First-principles data

Crystal & System & Theory & Remark & Result \\
\hline
CH3Cl adsorbed on the clean Cu(111) surface & coverage 1.14 × 10¹⁴ cm⁻², molecular state & r2SCAN+rVV10 & - & minimum Cl-Cu distance between adsorbate Cl and surface Cu 2.52 angstrom; largest change in C-Cl bond length on adsorption 0.016 angstrom; largest change in C-H bond length on adsorption 0.003 angstrom \\
HfCp2Cl2 adsorbed on bare Cu2O(111) & coverage 0.81 per nm², intact & r2SCAN+rVV10 & partly dissociated, with a bond stretched by over 18% & minimum Cl-Cu distance between adsorbate Cl and surface Cu 2.14 angstrom; minimum Hf-O distance between adsorbate Hf and surface O 2.06 angstrom; largest change in Hf-Cl bond length on adsorption 0.442 angstrom; largest change in Hf-C bond length on adsorption 0.104 angstrom; largest change in C-C bond length on adsorption -0.015 angstrom \\